Simulation summary

Q: What does r2SCAN+rVV10 give for 4H-SiC(0001), with one H on each top Si atom, after adsorbing 2.0 HF per nm² (0.98 nm^2 surface supercell) (remark: a rebuilt layer, which a real surface needn't reach; from a provisional projection; on the hexagonally stacked one of this polytype's two terraces)?
A: The mean ICOHP per H–C bond, added H with 1 C neighbours is -9.13 eV and the average H–C ICOBI of added H atoms coordinated to 1 C is 0.89.

Q: What does PBEsol ΔSCF on HSE06 geometries give for an In atom (bonded to 5 O at 2.06 to 2.22 Å; 2.2 Å from the defect's centre; 1.0 Å into the amorphous InGa3Zn2O8 from the interface) at an O vacancy (charge +2; 2.5 Å into the amorphous InGa3Zn2O8 from the interface) in a stack of amorphous HfO2 on amorphous InGa3Zn2O8 (remark: atoms' shifts narrowly missed their lab check; one small model of the interface; includes a wider rearrangement of the stack)?
A: The In 3d chemical shift relative to the same atom in the absence of the defect is 0.74 eV, the initial-state In 3d binding energy shift relative to the same atom in the defect-free structure is 0.80 eV and the final-state contribution to the In 3d core-level shift relative to the same atom without the defect is -0.06 eV.

Task: estimate the transition-state theory on HSE06-D3(BJ)//r2SCAN+rVV10 with a CCSD(T) cluster correction result for the reaction SiH4(g) → SiH3* + H* (dissociative adsorption) at two bonded surface atoms (bare Si and bare Si) on otherwise H-passivated Si(110) surface (periodic surface cell, 1.25 nm²) (remark: r2SCAN+rVV10 missed its lab check on barriers).
Answer: log₁₀ of the rate of crossing the barrier from the gas, per free site, in s⁻¹, at p = 1 Torr and T = 400 °C 0.9, log₁₀ of the rate of crossing the barrier from the gas, per free site, in s⁻¹, at p = 1 Torr and T = 600 °C 1.3, log₁₀ of the rate of crossing the barrier from the gas, per free site, in s⁻¹, at p = 1 Torr and T = 800 °C 1.6, log₁₀ of the rate of crossing the barrier from the gas, per free site, in s⁻¹, at p = 1 Torr and T = 1000 °C 1.9, log10 of the rate constant in s⁻¹ from the adsorbed state at 400 °C 8.5 and log10 of the rate constant in s⁻¹ from the adsorbed state at 600 °C 9.3

Task: estimate the r2SCAN-D4//ωB97X-D3(BJ) result for dissociative electron attachment to gas-phase RuH4 yielding H⁻ and RuH3 (remark: not checked against measurements).
Answer: thermochemical onset at 0 K 2.20 eV

Q: What does r2SCAN meta-GGA give for an O atom (bonded to 1 In and 2 Ga; 3.98 Å from the defect) at an O vacancy (charge +2; the missing O was bonded to 2 In and 2 Ga; nearest metals Ga at 2.0 Å, Ga at 2.3 Å, In at 2.5 Å, In at 2.5 Å and Ga at 3.0 Å) in amorphous InGaZnO4 generated with a cooling rate of 3 K/ps (remark: not checked against measurements; a learned potential made the glass; without the cell's charged background, about 0.2 eV higher per unit of positive charge; with the core hole its sign may differ)?
A: The ΔEB(O 1s, initial state) with respect to the pristine-film O average is -0.08 eV and the change in the atom's initial-state O 1s binding energy on introducing the defect is 0.13 eV.

Q: What does ωB97X-D3(BJ) give for gaseous TiCl3(OSiH3)⁺ (doublet, cation of: trichloro(siloxo)titanium) (remark: the ion is at best metastable)?
A: The largest Cl–Ti–O bond angle is 115 degrees.

Q: What does PBE0-D3(BJ)/SMD//B3LYP-D4 give for the aqueous oxidation of the Si-Si bond of Si(BH3⁻)(SiH3)(OH)-SiH3 (a cluster model of silicon with boron) by H2O2 (3 further explicit waters, etchant at 1 mol/L, one-step oxidation) (remark: this method missed its lab check; the change with temperature is unreliable)?
A: The base-10 logarithm of the per-bond Eyring rate in s⁻¹ at 80 °C and an etchant concentration of 1 mol L⁻¹ is -5.1.

Q: What does rev-vdW-DF2 give for an ordered monolayer of the aminosilane C16H37NSi (O-H* + R-SiMe2(NMe2) → O-SiMe2R* + HNMe2, R = dodecyl) on α-cristobalite SiO2(101) surface with 4.9 single silanol groups per nm² (coverage 2.45 molecules nm⁻², 2 per surface cell) (remark: this kind of calculation missed its lab check)?
A: The monolayer height, measured from the uncoated surface's highest atom to the molecules' highest atom with H omitted is 9.4 Å.

Task: estimate the DLPNO-CCSD(T)/CBS//B3LYP-D4 plus ωB97M-V/SMD solvation result for the aqueous cleavage of the Si-O bond of Si(OH)3-OH by HF with HCl (with 3 extra water molecules treated explicitly, 1 mol L⁻¹ preassembled etchant, via an associative pathway) (remark: this method missed its lab check).
Answer: free energy of the pre-reaction complex with respect to the isolated reactants at 25 °C 12.0 kJ mol⁻¹, ΔG‡(TS1) vs. separated reactants (Si–F formation + H transfer, 25 °C) 59.9 kJ mol⁻¹, Gibbs free energy of the first intermediate (adduct) relative to the separated reactants at 25 °C 32.6 kJ mol⁻¹, G(TS2, 2 H transfers) − G(separated reactants) at 25 °C 43.4 kJ mol⁻¹, Gibbs free energy of the second intermediate (adduct) relative to the separated reactants at 25 °C 11.5 kJ mol⁻¹ and G(INT3, adduct) − G(separated reactants) at 25 °C 8.2 kJ mol⁻¹

Task: estimate the harmonic transition-state theory on rev-vdW-DF2 result for Rh(C2H5)Cl2* → RhCl2* + C2H5* on Al/Rh-terminated RhAl(110) (remark: this method missed its lab check on barriers).
Answer: log10(kf/s⁻¹) at 200 °C 4.5, log10(kf/s⁻¹) at 300 °C 5.9, log10(kf/s⁻¹) at 400 °C 6.9 and common logarithm of the rate constant of the back reaction in s⁻¹ per site, at 300 °C and unit coverages 4.7

Q: What does DFT (PBEsol) give for the band of the skeletal bend at Ge bonded to two F and four O (mixed with the symmetric Ge-F stretch of F bonded to two Ge; 3 modes per cell) on fluorinated rutile GeO2(110), with 5.6 terminal F and 5.6 bridging F per nm² (supercell cross-section 1.1 nm²) (remark: not checked against measurements)?
A: The out-of-plane IR intensity per cell is 61 km/mol.

Task: estimate the transition-state theory on optB88-vdW//r2SCAN+rVV10 result for bis(cyclopentadienyl)dihydridomolybdenum adsorbed on a full inhibitor layer of aniline (bound by aniline + OH* → C6H6N* + H2O; 4.5 per nm²) on amorphous Al2O3 with 7.2 OH per nm² (1.11 nm² cell) (remark: not checked against measurements; one patch of a glass that a learned potential made; the slab has a lower form; with estimated vibrations).
Answer: common logarithm of k_des in s⁻¹ for the molecularly adsorbed species leaving intact at 150 °C 10.7, common logarithm of k_des in s⁻¹ for the molecularly adsorbed species leaving intact at 250 °C 11.9 and common logarithm of k_des in s⁻¹ for the molecularly adsorbed species leaving intact at 350 °C 12.7

Task: estimate the PBEsol on r2SCAN+rVV10 geometries result for N in place of O at the 180° domain wall on (100) in tetragonal PbTiO3 (with a and b clamped to SrTiO3, charge -1, defect at (0.5, 0.5, 0) of the non-polar parent's cell, one defect per 65 Å² of wall, wall moving held flat) (remark: not checked against measurements; uncorrected for its images' field, which can attract the wall).
Answer: migration barrier for the domain-wall step through the defect, easier direction 0.222 eV, barrier to the wall stepping through the defect in the less favourable direction 0.223 eV, overall DW propagation barrier across the defect site (easier direction) 0.464 eV and overall DW propagation barrier across the defect site (harder direction) 0.465 eV

Task: estimate the B3LYP-D4/C-PCM with no outer waters result for [AuCl2]⁻(aq) (linear coordination, spin singlet).
Answer: vibrational ZPE 4.9 kJ mol⁻¹, Au–L sym. str. harmonic freq. 300 cm^-1 and coordination number of Au 2

Task: estimate the HSE06 + Boltzmann transport with a constant mean free path result for β-MoGe2 (geometry optimized at the r²SCAN level) (remark: not checked against measurements).
Answer: transverse ordinary magnetoresistance Δρ/ρ0 (three-axis mean, B × mean free path = 100 T·nm) 0.64 %, transverse ordinary magnetoresistance Δρ/ρ0 (three-axis mean, B × mean free path = 1000 T·nm) 39 %, ordinary (orbital) longitudinal magnetoresistance averaged over three axes at a field–mean-free-path product of 100 T nm 0.011 % and ordinary (orbital) longitudinal magnetoresistance averaged over three axes at a field–mean-free-path product of 1000 T nm 0.22 %

Task: estimate the r2SCAN meta-GGA result for Ba (space group Cmcm, No. 63) (r2SCAN cell and atomic positions, with b > c > a) (remark: the structure isn't fully relaxed; the lattice has imaginary phonons at 295 K in one or more functionals).
Answer: average carrier speed at the Fermi level 2.99 ×10⁵ m/s